crystal	case	theory	remark	ETS relative to the separated reactants [eV]	reaction barrier from the adsorbed state [eV]	shift of the transition-state energy by the inhibitor, inhibited less uninhibited surface, each at its best site [eV]
La₂O₃(0001) (hexagonal, hydroxylated, 10.0 OH/nm²)	reaction O-H* + HfCl4 → O-HfCl3* + HCl at a full inhibitor layer of aniline (bound by aniline + OH* → C6H6N* + H2O; 3.3 per nm²), less one molecule per cell,, 1.20 nm² surface unit cell	HSE06-D3(BJ)//r2SCAN+rVV10	not checked against measurements; from a constrained structure, not a true saddle; the slab has a lower form; the surface has many forms, and lower ones may exist; the true top may be higher	-1.40	0.56	1.34